{"formula": "BaLaTe2", "sg": "P63/mmc", "case": "neutral La vacancy, 32-atom cell", "xc": "hybrid DFT (HSE06)", "mean density of states in a window of roughly ±0.4 eV centred on EF [states/eV per atom]": 0.316}
{"formula": "Ba2Ta2O7", "sg": "C2/m", "case": "neutral O vacancy (site 3 of 3), 33-atom cell", "xc": "DFT (r2SCAN)", "calculated widest gap in the density of states around EF [eV]": 2.740, "calculated energy gap between occupied and unoccupied states [eV]": 2.171}
{"formula": "KMgAgSe2", "sg": "P2/c", "xc": "DFT-PBEsol", "remark": "doubtful", "longitudinal wave speed cL in a polycrystal [km/s]": 2.492, "polycrystalline transverse sound velocity [km/s]": 1.105, "θD^el [K]": 124.1}
{"formula": "La3CrAlS7", "sg": "P63", "case": "neutral missing S atom (V_S) (site 2 of 3), 24-atom supercell", "xc": "DFT (r2SCAN)", "mean radial displacement of the defect's first coordination shell (positive outward) [Å]": 0.001, "greatest distance moved by any host atom [Å]": 0.112}
{"formula": "NaPdTl2F6", "sg": "I4/mmm", "case": "Ge substitutional on Tl (Ge_Tl), 1 in every 6 substituted", "xc": "r2SCAN+SOC", "remark": "doubtful: the average over energy may be far from the value at the Fermi level itself, and can even change the other way", "mean density of states in a window of roughly ±0.4 eV centred on EF [states/eV per atom]": 0.217}
{"formula": "Hf6C3O2", "sg": "C2/m", "xc": "SCAN+rVV10", "mean density of states in a window of roughly ±0.4 eV centred on EF [states/eV per atom]": 0.270}
{"formula": "Mg2Pt6B", "sg": "P4/mmm", "case": "neutral Pt vacancy (14-fold site), 36-atom cell", "xc": "DFT (r2SCAN)", "mean radial displacement of the defect's first coordination shell (positive outward) [Å]": -0.259, "greatest distance moved by any host atom [Å]": 0.259}
{"formula": "2H-YCuO2", "case": "Ta substitutional on Y (Ta_Y), Ta doping level: 25%", "xc": "MS2", "remark": "doubtful", "total spin magnetic moment of the cell [μ_B]": 0.469, "largest local magnetic moment (spin contribution) [μ_B]": 0.281}
{"formula": "La8AuZn2", "sg": "C2/m", "case": "(110) surface plane, 10.0 Å thin film", "xc": "PBEsol+D3(BJ)", "mean density of states in a window of roughly ±0.2 eV centred on EF [states/eV per atom]": 1.425}
{"formula": "BaCaO2", "sg": "Pnma", "case": "(010) surface, 9.2 Å film", "xc": "MACE-MPA-0 (machine-learned potential)", "surface energy σ [J m⁻²]": 0.9}
{"formula": "FrLuS2", "case": "(11-20) film, about 8 Å thick (on the ordered crystal's own axes), with Rb for the outermost Fr", "xc": "hybrid DFT (HSE06)", "calculated minimum direct band gap [eV]": 3.203}
{"formula": "lanthanum platinum bismuthide", "sg": "P63mc", "case": "(11-20) surface plane, 4.7 Å thin film", "xc": "hybrid DFT (HSE06)", "calculated energy band gap [eV]": 0.7}
{"formula": "Au5Ag4In6", "sg": "Cm", "case": "Zn substitutional on In (Zn_In) (site 1 of 6), 1 in every 18 substituted", "xc": "PET-OMat-S (machine-learned potential)", "energy of substitution [eV]": 0.4}
{"formula": "Y10Sn3As3", "sg": "P-62m", "xc": "DFT (r2SCAN)", "a [Å]": 8.733, "c-axis length [Å]": 6.386}
{"formula": "La6As2P3Se", "sg": "P-1", "xc": "r2SCAN+SOC", "mean density of states in a window of roughly ±0.4 eV centred on EF [states/eV per atom]": 0.223}
{"formula": "ScNiF5", "sg": "C2/c", "case": "neutral missing F atom (V_F) (3-fold site), 28-atom supercell", "xc": "DFT-PBEsol", "remark": "not the ground state", "total spin magnetic moment of the cell [μ_B]": 7, "largest local magnetic moment (spin contribution) [μ_B]": 1.682}
{"formula": "Au2Cu3", "sg": "Immm", "xc": "MACE-MPA-0 (machine-learned potential)", "frequency of the lowest Γ-point optical mode (negative values denote imaginary frequencies) [cm^-1]": 55.78}
{"formula": "YScAu2Ga2", "sg": "P-3m1", "case": "(11-20) surface, 4.4 Å film", "xc": "DFT-PBEsol", "work function Φ [eV]": 4.2}
{"formula": "ScAl2N3", "sg": "P3m1", "case": "neutral missing Sc atom (V_Sc) (site 2 of 2), vs. pure elements, 48 atoms/cell", "xc": "DFT-PBEsol", "energy of formation [eV]": 9.8}
{"formula": "Ag2PdO2", "sg": "Immm", "case": "(010) surface plane, 4.5 Å thin film", "xc": "DFT-PBEsol", "calculated energy band gap [eV]": 0.0}
{"formula": "Mn4GaGe3", "sg": "R3", "case": "neutral missing Mn atom (V_Mn) (next to 2 Ga, 5 Ge and 6 Mn), vs. pure elements, 32 atoms/cell", "xc": "DFT (r2SCAN)", "remark": "doubtful: it includes the strain energy of another functional's geometry", "energy of formation [eV]": 1.0}
{"formula": "copper selenophosphate", "sg": "Pmn21", "case": "Fe substitutional on Cu (Fe_Cu) (site 2 of 2), 1 in every 12 substituted", "xc": "DFT (LDA)", "total spin magnetic moment of the cell [μ_B]": 3.074, "largest local magnetic moment (spin contribution) [μ_B]": 2.939}
{"formula": "B20 nickel monosilicide", "case": "Ge substitutional on Si (Ge_Si), 1 in every 16 substituted", "xc": "r2SCAN+rVV10", "energy of substitution [eV]": 0.7}
{"formula": "Y5Cu4Al", "sg": "P4/mmm", "case": "(101) surface, 10.1 Å film", "xc": "MACE-MPA-0 (machine-learned potential)", "surface energy σ [J m⁻²]": 1.2}